[HSE06] monoclinic ZrO2 (P21/c), Ga on Zr's site next to Ta on Zr's site, charge +1, spin 1/2, about C1 symmetry, nucleus: Zr with 7 O at 2.04 to 2.30 Å, 2.3 Å from the atom with the most spin (remark: a lower, rearranged state exists; the isotropic part is numerically unsure by about 3 MHz; the isotropic part lacks core polarization): isotropic hyperfine parameter a for zirconium-91 = 9.24 MHz